Calculated properties

Ge2PN3 (P21, No. 4) by r2SCAN => mean shortest distance from N to any other atom 1.519 Å
Al2In3P2N2As (Pm, No. 6) by r2SCAN => mean shortest distance from N to any other atom 2.014 Å, mean shortest distance from P to any other atom 2.373 Å
Zn2Ba4PNAs2 (Pm, No. 6) by PBEsol => mean shortest distance from N to any other atom 1.912 Å, mean shortest distance from P to any other atom 2.274 Å
Fe2S3N (Pm, No. 6) by PBEsol => mean shortest distance from N to any other atom 1.784 Å, mean shortest distance from S to any other atom 1.991 Å
GaAl2B2P2N3 (Cm) by r2SCAN => mean shortest distance from N to any other atom 1.681 Å, mean shortest distance from P to any other atom 1.962 Å
Fe2SN3 (Pm, No. 6) by PBEsol => mean shortest distance from N to any other atom 1.438 Å, mean shortest distance from S to any other atom 1.640 Å
Zn2C2P3N (Cc, No. 9) by HSE06 => mean shortest distance from N to any other atom 1.204 Å, mean shortest distance from P to any other atom 1.637 Å